formula	space group	system	theory	remark	result
ilmenite zinc metastannate	-	p-type conduction	HSE06 + spin-orbit coupling	-	Seebeck coefficient at 900 K (doping 1e+18 per cm³) 906 μV/K; Seebeck coefficient at 900 K (doping 1e+19 per cm³) 708 μV/K; Seebeck coefficient at 900 K (doping 1e+20 per cm³) 510 μV/K; Seebeck coefficient at 900 K (doping 1e+21 per cm³) 312 μV/K
lithium chromate	R$\bar{3}$, #148	p-type conduction	r2SCAN + spin-orbit coupling	The holes are so heavy that they may hop rather than move in bands, which the calculation assumes	Seebeck coefficient at 600 K (doping 1e+18 per cm³) 828 μV/K; Seebeck coefficient at 600 K (doping 1e+19 per cm³) 629 μV/K; Seebeck coefficient at 600 K (doping 1e+20 per cm³) 431 μV/K; Seebeck coefficient at 600 K (doping 1e+21 per cm³) 232 μV/K
F6 Ge1 Pd1	P$\bar{3}$1c, #163	at 300 K	r2SCAN	-	lattice thermal conductivity (a) 5.9 W/(m K); lattice thermal conductivity (b) 5.9 W/(m K); lattice thermal conductivity (c) 7.3 W/(m K)
O1 Sb2 Te2	C2/m, #12	-	HSE06 + spin-orbit coupling	-	undoped Seebeck coefficient (third, 300 K) 350 μV/K; undoped Seebeck coefficient (third, 600 K) 208 μV/K; undoped Seebeck coefficient (third, 900 K) 170 μV/K
As2 O8 Sc1 Y1	I$\bar{4}$m2, #119	-	r2SCAN	-	strongest Raman line 916 cm-1; strongest Raman line percent of area 25; strongest Raman line efficiency 130 ×10⁻⁹ per cm per sr; total Raman efficiency 510 ×10⁻⁹ per cm per sr; mean electronic permittivity 3.59
MgB2O4	C2/c	electrons	r2SCAN + spin-orbit coupling	-	Seebeck coefficient at 600 K (doping 1e+18 per cm³) -515 μV/K; Seebeck coefficient at 600 K (doping 1e+19 per cm³) -319 μV/K; Seebeck coefficient at 600 K (doping 1e+20 per cm³) -141 μV/K
Nb2GaC MAX phase	P63/mmc	-	r2SCAN	-	root mean square Fermi speed 0.51 ×10⁶ m/s; coupling weighted logarithmic mean phonon energy 23 meV; coupling weighted root mean square phonon energy 33 meV; lambda times mean square phonon energy 480 meV²; phonon energy below which half of lambda lies 22 meV; highest phonon energy 78 meV
Ag1 Cu1 Hg1 S4 Si1	I$\bar{4}$, #82	-	r2SCAN	signs depend on the cell's orientation	piezoelectric stress coefficient (e14) 0.57 C/m²; piezoelectric stress coefficient (e15) -0.15 C/m²; piezoelectric stress coefficient (e31) -0.05 C/m²; piezoelectric stress coefficient (e36) 0.03 C/m²
BaSr4Te5	I4/mmm	-	r2SCAN and r2SCAN+rVV10	-	electronic permittivity 5.38; ionic permittivity 5.24; refractive index 2.32; birefringence 0.003; reflectance below the gap 0.158; electronic polarisability 54.4 Å³ per formula unit
La3 Mg2 O14 Sb3	R$\bar{3}$m, #166	-	r2SCAN	-	nearest neighbours (Sb–O) 1.94 Å; nearest neighbours (Mg–O) 1.97 Å; nearest neighbours (La–O) 2.38 Å
Bi3 O12 Sb1 W2	P1, #1	p-type conduction	HSE06 + spin-orbit coupling	-	Seebeck coefficient at 300 K (doping 1e+18 per cm³) 658 μV/K; Seebeck coefficient at 300 K (doping 1e+19 per cm³) 460 μV/K; Seebeck coefficient at 300 K (doping 1e+20 per cm³) 264 μV/K; Seebeck coefficient at 300 K (doping 1e+21 per cm³) 84 μV/K
K2BeO2	P21/c	-	r2SCAN	-	theoretical least direct gap 3.85 eV
tantalum(V) oxide	Pbam, #55	mobile electrons	HSE06 + spin-orbit coupling	-	highest power factor over relaxation time (300 K) 8.3 ×10¹⁰ W/(m K² s); highest power factor over relaxation time (600 K) 24 ×10¹⁰ W/(m K² s); highest power factor over relaxation time (900 K) 39 ×10¹⁰ W/(m K² s)
BaPbGeO4	P212121	-	r2SCAN	without LO-TO splitting	highest zone-center phonon 778 cm⁻¹
N6 Sr3 U1 Zr2	C2/m, #12	at 600 K	r2SCAN	-	cubic forces at classical thermal displacements percent of harmonic 17; four phonon percent of heat carrying phonons scattering 11; tunnelling percent of conductivity 15
CdGaSbTe	R3m	-	r2SCAN	-	mean static permittivity 14.5; mean polar phonon 23 meV; mean phonon 15 meV
Ga1 O6 Pt1 Ta1	P4$_2$nm, #102	-	r2SCAN	signs depend on the cell's orientation	piezoelectric strain coefficient (d15) 0.4 pC/N; piezoelectric strain coefficient (d31) 0.4 pC/N; piezoelectric strain coefficient (d33) -1.4 pC/N
GaAlSe3	Cc	at 600 K	r2SCAN+rVV10	-	frequency below which heat is carried (50%) 38 cm-1; frequency below which heat is carried (90%) 83 cm-1
Cu1 P1 Se1	Pnma, #62	at 300 K	r2SCAN	-	median free path (heat carriers) 56 nm; median speed (heat carriers) 2.3 km/s; median lifetime (heat carriers) 19 ps
SrSiO3	P-1	electrons	r2SCAN + spin-orbit coupling	-	Seebeck coefficient at 600 K (doping 1e+18 per cm³) -490 μV/K; Seebeck coefficient at 600 K (doping 1e+19 per cm³) -295 μV/K; Seebeck coefficient at 600 K (doping 1e+20 per cm³) -122 μV/K
Mg1 Si1 Sr1	Pnma, #62	mobile electrons	HSE06 + spin-orbit coupling	-	highest power factor over relaxation time (with a coefficient of at least 100 microvolt per K, 300 K) 4.8 ×10¹⁰ W/(m K² s); highest power factor over relaxation time (with a coefficient of at least 100 microvolt per K, 600 K) 36 ×10¹⁰ W/(m K² s)
Na1 Nb1 S1 Se1	P6$_3$mc, #186	-	r2SCAN	-	mean on site force constant (Na) 45 N/m; mean on site force constant (Nb) 281 N/m; mean on site force constant (Se) 166 N/m; mean on site force constant (S) 162 N/m
FeB-type hafnium monosilicide	-	mobile electrons	r2SCAN + spin-orbit coupling	The undoped crystal's own electrons and holes change the coefficient by 10 μV/K or more up to 10²¹ per cm³ at 300 K, up to 10²¹ at 600 K and up to 10²¹ at 900 K, and the second set's often at heavier doping and lower temperature too. Those values hang on the overlap, and on giving electrons and holes the same relaxation time. HSE06 gives these bands no gap	Seebeck coefficient at 300 K (doping 1e+18 per cm³) -19 μV/K; Seebeck coefficient at 300 K (doping 1e+19 per cm³) -19 μV/K; Seebeck coefficient at 300 K (doping 1e+20 per cm³) -20 μV/K; Seebeck coefficient at 300 K (doping 1e+21 per cm³) -20 μV/K
SC16 gallium(III) arsenide	-	mobile electrons	r2SCAN + spin-orbit coupling	The undoped crystal's own electrons and holes change the coefficient by 10 μV/K or more up to 10¹⁸ per cm³ at 300 K, up to 10¹⁹ at 600 K and up to 10¹⁹ at 900 K, and the second set's often at heavier doping and lower temperature too. Those values hang on the gap, and on giving electrons and holes the same relaxation time. r2SCAN can close a real gap	Seebeck coefficient at 300 K (doping 1e+18 per cm³) -87 μV/K; Seebeck coefficient at 300 K (doping 1e+19 per cm³) -53 μV/K; Seebeck coefficient at 300 K (doping 1e+20 per cm³) -74 μV/K